Computed values

[r2SCAN+rVV10] α-CaF2(111) covered by rhombohedral RbHoO2(0001), lattice match 2: ideal work of separation (W_sep) = 0.155 J m⁻², shortest interatomic distance across the interface = 3.23 angstrom, interface dipole potential step ΔV = -0.174 eV
[hybrid DFT (HSE06)] La3BiO6 (R-3): calculated band gap = 3.9 eV
[r2SCAN+rVV10 with HSE06 band edges] P-31m CaSb2O6(11-20) on P63mc AlN(10-10): valence band discontinuity ΔEv (positive if higher in the film) = -1.43 eV, conduction band discontinuity ΔEc (positive if higher in the film) = -2.27 eV
[r2SCAN+rVV10] trigonal GeO2(10-10) covered by hexagonal MoSe2(0001): ideal work of separation (W_sep) = 0.268 J m⁻²
[GW (G₀W₀@r2SCAN)] AlOF (Pmmn): calculated band gap = 9.7 eV
[r2SCAN+rVV10] antiferroelectric PbZrO3(001) covered by rhombohedral CuGaO2(01-12): ideal work of separation (W_sep) = 1.63 J m⁻², shortest interatomic distance across the interface = 2.02 angstrom, interface dipole potential step ΔV = 1.67 eV
[r2SCAN+rVV10] cubic CdS(110) covered by cubic Ir(100), lattice match 4 (remark: this method failed a lab check: work of separation): ideal work of separation (W_sep) = 2.33 J m⁻²
[hybrid DFT (HSE06)] anti-Ruddlesden–Popper Ca4As2O (I4/mmm): valence-band Nv*K* at the HSE06 level = 1.3, minimum effective mass of holes over all directions at the HSE06 level = 0.60 m0, mh* in the heaviest direction (HSE06) = 0.66 m0, smallest HSE06-calculated vertical energy distance from the hole band to the next band near the VB edge = 0.02 eV, assured hole complexity factor calculated with the HSE06 hybrid functional = 1.3, assured valence-band density of states effective mass at the HSE06 level = 0.75 m0